Computed values

Q: What does transition-state theory on r2SCAN+rVV10 give for a single In adatom at a close-packed step of Pt(100) (remark: this method missed its lab check on barriers; the program warned about an electronic state; the prefactor is assumed, and may be tenfold off)?
A: The rate per path of descending the step by exchange (25 °C) is 0.0035 s⁻¹, the rate per path of descending the step by exchange (100 °C) is 3.7 s⁻¹, the rate per path of descending the step by exchange (250 °C) is 10000 s⁻¹ and the rate per path of descending the step by exchange (400 °C) is 840000 s⁻¹.